{"formula": "ZnO(0001) (wurtzite, hydroxylated, 5.6 bridging OH/nm²)", "case": "surface Zn atom (bonded to 3 O, and to O of the adsorbate; 1.3 Å below the adsorbate-free surface's top heavy atom) beside the adsorbed product of the step O-H* + Sn(OMe)4 → O-Sn(OMe)3* + MeOH, adsorption density 0.92 nm⁻²", "xc": "HSE06 ΔSCF on r2SCAN+rVV10 geometries", "remark": "its lab check passed, but had no case like this; the slab has an unscreened polarization field; the slab's own field lowers the top's lines by roughly 0.2 eV against the substrate's; the product may have lower forms", "binding energy offset of the zinc 2p3/2 photoemission peak from the substrate's own peak [eV]": 0.38}
{"formula": "hydroxylated rutile-phase SnO2(110) with 4.7 on-top OH and 4.7 bridging OH per square nanometre", "case": "Zn atom (bonded to 5 O and Sn of the surface) of the adsorbed product of the step O-H* + O-ZnEt* → (O)2Zn* + C2H6 (earlier: ZnEt2 binds at O-H and loses Et as C2H6), adsorption density 0.78 nm⁻²", "xc": "HSE06 ΔSCF on r2SCAN+rVV10 geometries", "remark": "not checked against measurements; the product may have lower forms", "core-level Zn 2p3/2 binding-energy shift relative to Zn bonded to 2 C in gaseous ZnEt2 [eV]": -0.35}